Computed values

Crystal, System, Functional, Remark, C_Q(¹⁷O) [MHz], Quadrupole asymmetry parameter η
amorphous In-Ga-Zn oxide (In:Ga:Zn = 1:4:1), "O atom (bonded to 3 Ga; 3.46 Å from the defect) at an O vacancy (charge +2; the missing O was bonded to 2 Ga and 1 Zn; nearest metals Ga at 1.6 Å, Ga at 2.4 Å, Zn at 2.7 Å, Ga at 3.0 Å and Ga at 3.5 Å)", r2SCAN, such values missed their lab check; a learned potential made the glass; includes a lasting rearrangement of the glass, 6.07, 0.32